Relaxed structures from a DFT study of these cases, among others:
- the reaction Al* + F* + C2H6(g) → Al(C2H5)* + HF(g) at a top Al atom (originally bonded to 6 F) on α-AlF3(01-12) at its sixfold site
- the reaction Al(C2H5)* + 2 F* → Al vacancy + AlF2(C2H5)(g) at a top Al atom (originally bonded to 6 F) on α-AlF3(01-12) at its sixfold site
- the reaction Al* + 3 F* → Al vacancy + AlF3(g) at a top Al atom (originally bonded to 6 F) on α-AlF3(01-12) at its sixfold site
- the reaction Al* + 3 F* + C2H6(g) → Al vacancy + AlF2(C2H5)(g) + HF(g) at a top Al atom (originally bonded to 6 F) on α-AlF3(01-12) at its sixfold site
- the vacancy left by removing a top Al atom (originally bonded to 6 F) and 3 F on α-AlF3(01-12) at its sixfold site
- the etch reaction AlF3(s) + C2H6(g) → AlF2(C2H5)(g) + HF(g) of bulk AlF3 (R-3c)
- gaseous AlF2(C2H5)
- the reaction Al* + F* + Zn(C2H5)2(g) → Al(C2H5)* + ZnF(C2H5)(g) at a top Al atom (originally bonded to 6 F) on α-AlF3(01-12) at its sixfold site

They can include metastable forms and reference structures, such as a clean host or a free molecule. Learned potentials proposed many of the starting structures, and made any amorphous part.

A slab (Al48C2F143H5), relaxed in r2SCAN+rVV10 with the first 56 atoms held:
198
Lattice="13.872 0 0 0.5614 13.8607 0 0 0 30" pbc="T T F"
F 6.68 0.451 6
F 13.616 0.451 6.001
F 3.353 3.916 6
F 10.285 3.914 6.001
F 6.958 7.379 6.001
F 13.898 7.383 6
F 3.633 10.847 6
F 10.57 10.849 6
F 1.965 0.369 7.363
F 8.901 0.369 7.363
F 3.991 1.794 7.396
F 10.927 1.794 7.397
F 5.574 3.834 7.363
F 12.509 3.834 7.362
F 0.663 5.26 7.395
F 7.6 5.259 7.396
F 2.246 7.3 7.363
F 9.181 7.299 7.362
F 4.272 8.725 7.396
F 11.207 8.725 7.395
F 5.854 10.765 7.363
F 12.791 10.765 7.363
F 0.944 12.19 7.396
F 7.88 12.19 7.396
Al 0.153 0.141 7.579
Al 7.089 0.141 7.579
Al 3.762 3.606 7.579
Al 10.697 3.606 7.58
Al 0.434 7.072 7.579
Al 7.37 7.071 7.579
Al 4.042 10.536 7.579
Al 10.978 10.537 7.579
Al 3.605 0.18 7.966
Al 10.541 0.18 7.967
Al 0.277 3.646 7.966
Al 7.214 3.645 7.967
Al 3.886 7.111 7.966
Al 10.822 7.111 7.965
Al 0.559 10.576 7.966
Al 7.494 10.576 7.966
F 6.93 1.913 8.076
F 13.866 1.913 8.076
F 2.002 3.298 8.083
F 8.938 3.297 8.086
F 3.603 5.378 8.076
F 10.539 5.378 8.075
F 5.611 6.763 8.085
F 12.546 6.763 8.082
F 7.211 8.843 8.075
F 14.147 8.843 8.077
F 2.283 10.227 8.084
F 9.219 10.228 8.083
F 3.883 12.308 8.076
F 10.819 12.308 8.077
F 5.891 13.693 8.084
F 12.827 13.693 8.084
F 4.14 3.339 9.424
F 11.077 3.339 9.422
F 0.812 6.803 9.423
F 7.749 6.804 9.424
F 4.422 10.269 9.424
F 11.358 10.27 9.423
F 1.092 13.734 9.423
F 8.029 13.734 9.423
F 3.295 0.602 9.616
F 10.238 0.594 9.624
F 6.899 4.07 9.615
F 13.837 4.07 9.615
F 3.575 7.533 9.616
F 10.511 7.532 9.615
F 7.182 10.998 9.615
F 14.12 10.998 9.616
F 5.458 0.597 10.88
F 12.395 0.595 10.891
F 0.67 2.015 10.878
F 7.603 2.016 10.881
F 2.131 4.062 10.876
F 9.065 4.064 10.876
F 4.277 5.479 10.884
F 11.213 5.479 10.88
F 5.739 7.527 10.88
F 12.676 7.525 10.881
F 0.951 8.942 10.88
F 7.885 8.945 10.881
F 2.414 10.99 10.878
F 9.347 10.991 10.877
F 4.559 12.41 10.884
F 11.496 12.41 10.897
Al 0.274 0.274 11.14
Al 7.211 0.275 11.14
Al 3.881 3.74 11.14
Al 10.818 3.74 11.138
Al 0.556 7.204 11.14
Al 7.491 7.206 11.141
Al 4.164 10.67 11.141
Al 11.101 10.671 11.14
Al 0.418 3.742 11.349
Al 7.352 3.745 11.349
Al 3.746 0.278 11.352
Al 10.683 0.278 11.38
Al 4.026 7.208 11.352
Al 10.962 7.207 11.351
Al 0.7 10.672 11.351
Al 7.635 10.674 11.35
F 3.495 2.042 11.615
F 10.428 2.046 11.615
F 5.598 3.42 11.612
F 12.536 3.42 11.61
F 7.103 5.508 11.615
F 14.041 5.506 11.615
F 2.273 6.884 11.612
F 9.208 6.884 11.612
F 3.777 8.971 11.616
F 10.713 8.97 11.613
F 5.881 10.349 11.611
F 12.819 10.346 11.61
F 7.383 12.437 11.614
F 14.324 12.434 11.616
F 2.554 13.814 11.61
F 9.485 13.816 11.616
F 6.902 0.742 12.876
F 13.85 0.741 12.873
F 3.574 4.202 12.879
F 10.51 4.209 12.873
F 7.186 7.671 12.879
F 14.122 7.667 12.879
F 3.861 11.134 12.88
F 10.791 11.126 12.874
F 4.135 0.008 13.073
F 11.052 0.026 13.1
F 0.816 3.474 13.066
F 7.738 3.473 13.068
F 4.419 6.934 13.071
F 11.348 6.929 13.072
F 1.099 10.39 13.066
F 8.019 10.396 13.069
F 2.125 0.629 14.428
F 4.264 2.141 14.42
F 5.724 4.097 14.424
F 12.671 4.116 14.389
F 0.947 5.606 14.427
F 7.866 5.607 14.413
F 2.404 7.561 14.411
F 9.337 7.553 14.43
F 4.548 9.069 14.41
F 11.491 9.06 14.403
F 6.011 11.02 14.436
F 12.955 11.008 14.399
F 1.24 12.527 14.391
F 8.15 12.531 14.396
Al 0.383 0.404 14.519
Al 7.309 0.409 14.524
F 9.045 0.626 14.465
F 11.221 2.157 14.459
Al 3.98 3.877 14.529
Al 10.929 3.886 14.518
Al 0.662 7.344 14.527
Al 7.593 7.344 14.529
Al 4.268 10.806 14.529
Al 11.21 10.795 14.518
Al 3.885 0.393 14.919
Al 0.552 3.857 14.906
Al 7.488 3.86 14.908
Al 4.164 7.325 14.912
Al 11.105 7.323 14.915
Al 0.842 10.791 14.905
Al 7.782 10.789 14.911
Al 10.817 0.401 15.027
F 5.685 0.085 15.101
F 12.643 0.063 15.092
F 0.249 2.056 15.114
F 7.176 2.061 15.125
F 2.353 3.556 15.104
F 9.292 3.566 15.082
F 3.857 5.524 15.131
F 10.802 5.524 15.141
F 5.964 7.022 15.101
F 12.906 7.018 15.097
F 0.539 8.988 15.136
F 7.468 8.989 15.136
F 2.641 10.481 15.102
F 9.577 10.466 15.082
F 11.089 12.42 15.143
F 4.141 12.453 15.132
F 3.6 0.807 16.502
F 0.235 4.253 16.49
F 7.213 4.268 16.496
F 3.868 7.744 16.492
F 10.824 7.753 16.496
F 0.544 11.227 16.482
F 7.515 11.222 16.494
C 10.498 0.839 16.906
H 9.894 1.754 16.979
H 9.859 0.061 17.347
H 12.404 1.801 17.42
H 12.347 0.084 17.798
C 11.751 1 17.782
H 11.504 1.241 18.818

A slab (Al48C2F143H5), relaxed in r2SCAN+rVV10 with the first 56 atoms held:
198
Lattice="13.872 0 0 0.5614 13.8607 0 0 0 30" pbc="T T F"
F 6.68 0.451 6
F 13.616 0.451 6.001
F 3.353 3.916 6
F 10.285 3.914 6.001
F 6.958 7.379 6.001
F 13.898 7.383 6
F 3.633 10.847 6
F 10.57 10.849 6
F 1.965 0.369 7.363
F 8.901 0.369 7.363
F 3.991 1.794 7.396
F 10.927 1.794 7.397
F 5.574 3.834 7.363
F 12.509 3.834 7.362
F 0.663 5.26 7.395
F 7.6 5.259 7.396
F 2.246 7.3 7.363
F 9.181 7.299 7.362
F 4.272 8.725 7.396
F 11.207 8.725 7.395
F 5.854 10.765 7.363
F 12.791 10.765 7.363
F 0.944 12.19 7.396
F 7.88 12.19 7.396
Al 0.153 0.141 7.579
Al 7.089 0.141 7.579
Al 3.762 3.606 7.579
Al 10.697 3.606 7.58
Al 0.434 7.072 7.579
Al 7.37 7.071 7.579
Al 4.042 10.536 7.579
Al 10.978 10.537 7.579
Al 3.605 0.18 7.966
Al 10.541 0.18 7.967
Al 0.277 3.646 7.966
Al 7.214 3.645 7.967
Al 3.886 7.111 7.966
Al 10.822 7.111 7.965
Al 0.559 10.576 7.966
Al 7.494 10.576 7.966
F 6.93 1.913 8.076
F 13.866 1.913 8.076
F 2.002 3.298 8.083
F 8.938 3.297 8.086
F 3.603 5.378 8.076
F 10.539 5.378 8.075
F 5.611 6.763 8.085
F 12.546 6.763 8.082
F 7.211 8.843 8.075
F 14.147 8.843 8.077
F 2.283 10.227 8.084
F 9.219 10.228 8.083
F 3.883 12.308 8.076
F 10.819 12.308 8.077
F 5.891 13.693 8.084
F 12.827 13.693 8.084
F 4.14 3.339 9.424
F 11.077 3.34 9.422
F 0.812 6.804 9.423
F 7.748 6.805 9.424
F 4.421 10.269 9.424
F 11.357 10.27 9.423
F 1.093 13.734 9.423
F 8.029 13.734 9.422
F 3.294 0.603 9.615
F 10.237 0.595 9.623
F 6.9 4.069 9.616
F 13.839 4.07 9.615
F 3.575 7.533 9.616
F 10.511 7.533 9.615
F 7.182 10.998 9.615
F 14.12 10.998 9.616
F 5.458 0.596 10.876
F 12.395 0.596 10.887
F 0.67 2.016 10.879
F 7.603 2.016 10.881
F 2.131 4.062 10.879
F 9.065 4.063 10.876
F 4.277 5.48 10.884
F 11.213 5.48 10.879
F 5.739 7.527 10.881
F 12.676 7.525 10.881
F 0.95 8.943 10.882
F 7.885 8.944 10.883
F 2.413 10.991 10.88
F 9.347 10.99 10.877
F 4.558 12.41 10.883
F 11.495 12.409 10.893
Al 0.273 0.275 11.14
Al 7.211 0.275 11.139
Al 3.882 3.74 11.141
Al 10.818 3.739 11.138
Al 0.555 7.205 11.141
Al 7.491 7.206 11.141
Al 4.164 10.671 11.141
Al 11.1 10.671 11.14
Al 3.745 0.279 11.351
Al 10.683 0.277 11.377
Al 0.417 3.743 11.35
Al 7.353 3.744 11.351
Al 4.026 7.209 11.352
Al 10.962 7.207 11.351
Al 0.699 10.673 11.352
Al 7.634 10.674 11.351
F 3.496 2.042 11.615
F 10.429 2.046 11.615
F 5.599 3.42 11.613
F 12.536 3.421 11.611
F 7.103 5.507 11.615
F 14.041 5.507 11.615
F 2.273 6.884 11.612
F 9.208 6.884 11.611
F 3.777 8.972 11.616
F 10.713 8.97 11.612
F 5.88 10.349 11.611
F 12.818 10.347 11.611
F 7.383 12.437 11.613
F 14.323 12.435 11.615
F 2.554 13.815 11.61
F 9.485 13.816 11.614
F 6.895 0.742 12.874
F 13.848 0.743 12.873
F 3.576 4.204 12.88
F 10.508 4.212 12.872
F 7.186 7.669 12.879
F 14.122 7.668 12.879
F 3.86 11.135 12.879
F 10.789 11.126 12.875
F 4.135 0.007 13.071
F 11.063 0.015 13.092
F 0.813 3.473 13.068
F 7.74 3.472 13.07
F 4.416 6.935 13.071
F 11.35 6.932 13.071
F 1.093 10.393 13.068
F 8.019 10.399 13.07
F 2.124 0.63 14.424
F 9.047 0.637 14.424
F 4.265 2.141 14.418
F 11.212 2.153 14.425
F 5.727 4.096 14.427
F 12.669 4.109 14.4
F 0.944 5.607 14.423
F 7.872 5.605 14.414
F 2.403 7.561 14.419
F 9.337 7.555 14.424
F 4.548 9.07 14.409
F 11.488 9.063 14.407
F 6.01 11.022 14.432
F 12.95 11.016 14.411
F 1.234 12.53 14.394
F 8.154 12.534 14.406
Al 0.382 0.407 14.519
Al 7.312 0.412 14.519
Al 3.983 3.878 14.53
Al 10.926 3.882 14.517
Al 0.66 7.344 14.529
Al 7.594 7.343 14.528
Al 4.267 10.806 14.528
Al 11.205 10.8 14.52
Al 3.886 0.393 14.916
Al 0.554 3.858 14.909
Al 7.493 3.859 14.912
Al 4.166 7.326 14.914
Al 11.104 7.323 14.914
Al 0.84 10.793 14.909
Al 7.779 10.789 14.913
Al 10.812 0.406 15.014
F 5.686 0.088 15.098
F 12.642 0.073 15.1
F 0.251 2.057 15.121
F 7.18 2.06 15.13
F 2.355 3.557 15.103
F 9.295 3.557 15.092
F 3.859 5.525 15.133
F 10.799 5.523 15.135
F 5.966 7.019 15.099
F 12.904 7.019 15.098
F 0.536 8.99 15.136
F 7.467 8.988 15.134
F 2.64 10.482 15.1
F 9.574 10.468 15.088
F 11.073 12.43 15.136
F 4.141 12.453 15.131
F 3.597 0.808 16.499
F 0.246 4.263 16.492
F 7.216 4.271 16.498
F 3.878 7.749 16.494
F 10.817 7.746 16.495
F 0.547 11.227 16.487
F 7.504 11.215 16.496
C 10.502 0.827 16.901
H 9.428 0.756 17.129
H 10.74 1.88 17.11
H 12.35 0.035 17.776
H 11.585 12.753 17.787
C 11.831 13.811 17.904
H 11.046 0.217 18.939
